DFT results

| crystal | space group | method | remark | energy of formation [eV per atom] |
|---|---|---|---|---|
| trigonal Mg2Hg4Se3Te3 | P3m1 | r²SCAN | doubtful: it includes the strain energy of another functional's geometry | -0.53 |
| orthorhombic VSClBr | Imm2 | PBE+D3(BJ) | - | -0.88 |
| rhombohedral FeCo3S8 | R-3 | PBE | doubtful: it includes the strain energy of another functional's geometry | -0.37 |
| orthorhombic Rb2PbO2 | P212121 | MACE-MPA-0 (machine-learned potential) | - | -1.31 |